| Crystal | Space group | System | Method | Remark | Result |
|---|---|---|---|---|---|
| Nb₂PbSrO₆ | Fm-3m | Sb_Pb, 1-in-4 replacement | DFT-LDA | doubtful: the cell's symmetry or starting geometry may have kept it from a lower structure | electronic DOS in a window of about ±0.4 eV centered on the Fermi energy 0.358 states/eV per atom |
| Hf2Si3C5 | Cm | Ta substituting for Hf (site 1 of 2), 1 in 6 | DFT (PBE) | doubtful: it relaxed to a cell whose proportions differ from the given one's by over 8% | energy of substitution 0.54 eV |
| W2SSe3 | P3m1 | neutral S vacancy, 24-atom cell | PBE+D3(BJ) | - | mean radial displacement of the defect's first coordination shell (positive outward) -0.046 angstrom; maximum atomic displacement in the host lattice 0.054 angstrom |
| TiSi₂ | - | (010) film, t ≈ 8 Å, outermost Si atoms replaced with Al | DFT-LDA | - | average nearest-neighbour interatomic distance 2.487 angstrom; geometric thickness (center to center of the outermost atoms) 7.334 angstrom; distance from a substituent to the closest unsubstituted atom of the slab 2.525 angstrom |
| NiCu4 | - | (001) film, about 11 Å thick ({311} on the underlying cubic axes) | DFT (PBE) | - | E_vac − EF 4.46 eV |
| BiIn | - | (100) film, ~12 Å thick | DFT (PBE) | - | E_vac − EF 4.04 eV |
| Cr2S3 | R-3 | neutral Cr vacancy (site 3 of 3), 30-atom cell, Cr-rich | PET-OMat-S (machine-learned potential) | - | energy of formation 2.69 eV |
| Hf₂CN | P4/mmm | Cl_N, 1-in-8 replacement | DFT (PBE) | - | electronic DOS in a window of about ±0.4 eV centered on the Fermi energy 0.233 states/eV per atom |
| AgLi₃Cl₄ | Pm-3m | - | DFT (PBE) | doubtful: it includes the strain energy of another functional's geometry | mixing enthalpy with respect to Fm-3m LiCl and Fm-3m AgCl 28.98 meV per atom |
| NbTi₂CN₂ | P-3m1 | (10-10) surface plane, t_film = 5.3 Å | DFT (PBE) | - | average nearest-neighbour interatomic distance 1.988 angstrom; separation of the film's two opposite outermost atomic planes 4.290 angstrom; minimum interatomic distance 1.934 angstrom |
| Sn₂GeSeTe₂ | P3m1 | - | r2SCAN meta-GGA | - | cell volume per atom 29.7 A^3/atom |
| Sn₂CuAu | P-6m2 | Cu_Au⁰, vs. pure elements, 32 atoms/cell | DFT (PBE) | doubtful: it includes the strain energy of another functional's geometry | energy of formation 0.12 eV |
| A15 GaNb₃ | - | Al_Ga, dopant: Al, 12.5% | r2SCAN meta-GGA | - | unit-cell edge length a 5.160 angstrom; mean distance between the dopant and its 12 nearest neighbours 2.886 angstrom; volume change per atom -0.024 % |
| WSSe | Pm | - | r2SCAN+D3(BJ) | - | unit-cell edge length a 5.592 angstrom; unit cell dimension b 3.231 angstrom; unit-cell parameter c 12.80 angstrom |
| WTi | Cmmm | (010) surface plane, t_film = 9.1 Å | PBE+rVV10L | - | E_vac − EF 4.74 eV |
| Ti3Co3Si2Ge | P-6 | - | DFT (PBEsol) | - | computed electronic band gap 0.00 eV |